compound; symmetry; functional; orbital magnetic moment of the most magnetic atom (r2SCAN) [Bohr magnetons]
Fe2 Ni7; P-31m; r2SCAN with spin-orbit coupling in second variation; 0.050
Fe3C; P6322; r2SCAN with spin-orbit coupling in second variation; 0.058
Fe6AlGe; P4/mmm; r2SCAN with spin-orbit coupling in second variation; 0.043
Al2 B2 Fe3; Cmmm; r2SCAN with spin-orbit coupling in second variation; 0.028
Co1 Zn3; P6_3/mmc; r2SCAN with spin-orbit coupling in second variation; 0.077
Fe1 Ir4; I4/m; r2SCAN with spin-orbit coupling in second variation; 0.089
YFe; R-3m; r2SCAN with spin-orbit coupling in second variation; 0.037
Ge1 Mn7 N2; P4/mmm; r2SCAN with spin-orbit coupling in second variation; 0.001
Co1 Fe3 Nb2; P6_3/mmc; r2SCAN with spin-orbit coupling in second variation; 0.038